Simulation summary

DFT (PBEsol) gives Ag in Fm-3m (at 4 GPa) a length of lattice vector a of 4.011 Å, a density of 11.10 g/cc, a nearest-neighbor distance averaged over all atoms of 2.836 Å, a minimum first-shell distance around Ag of 2.836 Å, a maximum first-shell Ag–neighbour separation r<sub>max</sub> of 2.836 Å and a volume change of -3.038 %. Experiment gives Ag (Fm-3m) at ambient pressure a = 4.086 Å (298 K) and a density of 10.5 g/cm³ (pure). PBE+U predicts that monoclinic Ca<sub>4</sub>EuNi<sub>5</sub> in P2<sub>1</sub>/m, no. 11 has a length of lattice vector a of 5.593 Å, a b of 4.084 Å, a unit-cell parameter c of 19.60 Å and a conventional unit cell angle β of 95.10 °.